Simulation summary

[ωB97M-V/SMD//B3LYP-D4 with 12 explicit outer waters plus a DLPNO-CCSD(T) correction found without them] [WOF₄(H₂O)] = [WOF₄(OH)]⁻ + H⁺ in aqueous solution (remark: the same calculation in ωB97M-V/SMD missed its lab check; the method's mean absolute error on like measurements is 1.9 log units): negative base-10 logarithm of the acid dissociation constant at 25 °C = -2.2
[ωB97M-V/SMD//B3LYP-D4 with 12 explicit outer waters] the aqueous equilibrium [Ag(OH)(H2O)] ⇌ [Ag(OH)2]⁻ + H⁺ (remark: this method missed its lab check; the method's mean absolute error on like measurements is 1.6 log units): negative base-10 logarithm of the acid dissociation constant at 25 °C = 10.6, standard reaction Gibbs energy at 25 °C = 60.4 kJ/mol
[LC-ωPBE-D3(BJ)/SMD//B3LYP-D4 with no outer waters and a literature proton hydration energy] [TeOF₂(OH)₃]⁻ = [TeO₂F₂(OH)₂]²⁻ + H⁺ (aqueous) (remark: the same calculation in ωB97M-V/SMD missed its lab check; the method's mean absolute error on like measurements is 4.1 log units): negative base-10 logarithm of the acid dissociation constant at 25 °C = 13.5
[r2SCAN-D4/SMD//B3LYP-D4 with no outer waters and a literature proton hydration energy] aqueous equilibrium C2H5O7P2³⁻ ⇌ C2H4O7P2⁴⁻ + H⁺, ligand, in any protonation state: 1-hydroxyethane-1,1-diphosphonate (remark: the same calculation in ωB97M-V/SMD missed its lab check; the method's mean absolute error on like measurements is 3.4 log units): negative base-10 logarithm of the acid dissociation constant at 25 °C = 21.2
[r2SCAN-D4/SMD//B3LYP-D4 with no outer waters and a literature proton hydration energy] [Hf(HPO₄)(OH)₂(H₂O)₃] = [Hf(HPO₄)(OH)₃(H₂O)₂]⁻ + H⁺ in aqueous solution, ligand, in any protonation state: phosphate (remark: the same calculation in ωB97M-V/SMD missed its lab check; the method's mean absolute error on like measurements is 4.0 log units): negative base-10 logarithm of the acid dissociation constant at 25 °C = 2.3
[r2SCAN-D4/SMD//B3LYP-D4 with no outer waters and a literature proton hydration energy] [Si(H₂SiO₄)(OH)₃]⁻ = [SiO(H₂SiO₄)(OH)₂]²⁻ + H⁺ (aqueous), ligand, in any protonation state: silicate (remark: the same calculation in ωB97M-V/SMD missed its lab check; the method's mean absolute error on like measurements is 4.0 log units): negative base-10 logarithm of the acid dissociation constant at 25 °C = 16.8
[ωB97M-V/SMD//B3LYP-D4 with 12 explicit outer waters plus a DLPNO-CCSD(T) correction found without them] the aqueous equilibrium [Ge(OH)2(H2O)] ⇌ [Ge(OH)3]⁻ + H⁺ (remark: the same calculation in ωB97M-V/SMD missed its lab check; the method's mean absolute error on like measurements is 1.9 log units): negative base-10 logarithm of the acid dissociation constant at 25 °C = 8.2
[r2SCAN-D4/SMD//B3LYP-D4 with no outer waters and a literature proton hydration energy] the aqueous equilibrium [CeF5]²⁻ + H2O ⇌ [CeF5(OH)]³⁻ + H⁺ (remark: the same calculation in ωB97M-V/SMD missed its lab check; the method's mean absolute error on like measurements is 4.0 log units; Ce's f orbital was held fixed, which can move it by several kJ/mol): negative base-10 logarithm of the acid dissociation constant at 25 °C = 19.2